Formula; Case; Functional; Remark; Shortest Al-Al distance across the interface [Å]; Shortest Al–N interatomic distance across the interface [Å]; Shortest Ni–Al interatomic distance across the interface [Å]; Shortest Ni–N interatomic distance across the interface [Å]
coincidence interface of NiAl(110) with N-terminated wurtzite AlN(000-1); near-coincidence 8:11 cell, rotated through 12.4°, AlN layer under 3.7% and -2.7% in-plane strain; DFT (r2SCAN); "an idealized interface; the partner is strained, as a thick film wouldn't be; a lower structure may exist"; 2.65; 1.88; 2.72; 1.98